Simulation summary

We ran DFT-r2SCAN on an In atom (bonded to 5 O; 3.66 Å from the defect) at an O vacancy (charge 0; the missing O was bonded to 2 In and 2 Zn; nearest metals In at 1.5 Å, Zn at 2.3 Å, In at 2.3 Å, Zn at 3.3 Å and Ga at 3.4 Å) in low-density amorphous structure of InGaZnO4 at 5.24 grams per cubic centimetre (remark: not checked against measurements; a learned potential made the glass; with the core hole its sign may differ) and found that its initial-state indium 1s core-electron binding energy minus its mean value in the film without defects is -0.17 eV and its change in the atom's initial-state In 1s binding energy on introducing the defect is -0.02 eV.